First-principles data

Task: estimate the r2SCAN meta-GGA result for 99Ru Mössbauer spectroscopy of Zr$_{2}$TaRu$_{5}$Si$_{2}$ (space group P4/mbm).
Answer: average isomer shift relative to Ru metal -0.22 mm/s

Q: What does r2SCAN meta-GGA give for the 99Ru Mössbauer spectrum of V6MoRu5 (space group Cmmm)?
A: The average isomer shift relative to Ru metal is 0.09 mm/s.

Q: What does r2SCAN meta-GGA give for 99Ru Mössbauer spectroscopy of Cu$_{3}$RuO$_{6}$ (space group R$\bar{3}$)?
A: The average isomer shift relative to Ru metal is 0.15 mm/s.

Q: What does r2SCAN meta-GGA give for 99Ru Mössbauer spectroscopy of Y$_{2}$MgRu$_{5}$Si$_{2}$ (space group P4/mbm)?
A: The average isomer shift relative to Ru metal is -0.39 mm/s.

Q: What does r2SCAN meta-GGA give for 99Ru Mössbauer spectroscopy of V$_{5}$Ru$_{4}$Rh (space group P4/mmm)?
A: The average isomer shift relative to Ru metal is 0.07 mm/s.

Q: What does r2SCAN meta-GGA give for the 99Ru Mössbauer spectrum of Nb3MnRu4 (space group Pmmm)?
A: The average isomer shift relative to Ru metal is -0.04 mm/s.

Task: estimate the r2SCAN meta-GGA result for the 99Ru Mössbauer spectrum of Y3ScRu8 (space group R3m).
Answer: average isomer shift relative to Ru metal 0.16 mm/s

Q: What does r2SCAN meta-GGA give for the 99Ru Mössbauer spectrum of Ru2SbAs3 (space group Pm)?
A: The average isomer shift relative to Ru metal is -0.46 mm/s.